Calculated properties

Ca3PtSn3 (C2/m); r²SCAN+rVV10; calculated density 6.02 g/cm^3; ΔE vs. competing phases 2 meV per atom; E_coh per atom 4.18 eV/atom; DOS at E_F 0.29 per eV per atom
Sb2Se2S (Pnma); r²SCAN+D4; calculated density 5.24 g/cm^3; ΔE vs. competing phases -1 meV per atom
Si28C3O (I-43m), no spin; B3LYP; calculated density 2.43 g/cm^3
Ag₂In₂TeS₃ (C2, No. 5); DFT (r2SCAN); calculated density 5.20 g/cm^3; ΔE vs. competing phases 21 meV per atom; E_coh per atom 3.22 eV/atom
Rb8Li8Mg7MoO16 (P1); DFT (r2SCAN); calculated density 3.55 g/cm^3; ΔE vs. competing phases 145 meV per atom; E_coh per atom 4.03 eV/atom
Ba₃SrTa₂O₉ (P6₃/mmc, No. 194); DFT (r2SCAN); calculated density 6.70 g/cm^3; ΔE vs. competing phases 15 meV per atom; E_coh per atom 6.55 eV/atom
MnP2 (Pnnm); DFT (r2SCAN); calculated density 4.77 g/cm^3; ΔE vs. competing phases 46 meV per atom; E_coh per atom 3.73 eV/atom; DOS at E_F 0.31 per eV per atom
Ca3Ta4O12F2 (R-3m); DFT (r2SCAN); calculated density 6.30 g/cm^3; ΔE vs. competing phases 21 meV per atom; E_coh per atom 6.93 eV/atom
antiperovskite Mn₃SnN (Pm3̄m, No. 221); DFT (r2SCAN); calculated density 7.12 g/cm^3; ΔE vs. competing phases -7 meV per atom; E_coh per atom 3.87 eV/atom; DOS at E_F 0.43 per eV per atom
η-Nb3Fe3N (Fd-3m); DFT (r2SCAN); calculated density 8.16 g/cm^3; ΔE vs. competing phases -16 meV per atom; E_coh per atom 5.92 eV/atom; DOS at E_F 0.43 per eV per atom
Ag₂CdSnTe₂Se₂ (C2, No. 5); r²SCAN+rVV10; calculated density 5.89 g/cm^3; ΔE vs. competing phases 40 meV per atom; E_coh per atom 2.97 eV/atom
Sr₆Ru₃O₁₄ (P3, No. 143); DFT (r2SCAN); calculated density 4.90 g/cm^3; ΔE vs. competing phases 99 meV per atom; E_coh per atom 5.19 eV/atom
FeB-type LaCu; r²SCAN+rVV10; calculated density 6.98 g/cm^3; ΔE vs. competing phases -7 meV per atom; E_coh per atom 4.33 eV/atom; DOS at E_F 0.61 per eV per atom
Ni₁₃Ir₃ (Amm2, No. 38); DFT (r2SCAN); calculated density 12.21 g/cm^3; ΔE vs. competing phases 27 meV per atom; E_coh per atom 5.10 eV/atom; DOS at E_F 1.18 per eV per atom
Cs₂SnTe₄ (Pnma, No. 62); r²SCAN+rVV10; calculated density 5.11 g/cm^3; ΔE vs. competing phases -9 meV per atom; E_coh per atom 2.93 eV/atom [measured: Cs2SnTe4 (orthorhombic): density 5.04 g/cm³ (single crystal, calculated from lattice parameters, X-ray)]
Tl₇Bi (I4/mmm, No. 139); r²SCAN+rVV10; calculated density 11.51 g/cm^3; ΔE vs. competing phases 1 meV per atom; E_coh per atom 2.39 eV/atom; DOS at E_F 0.42 per eV per atom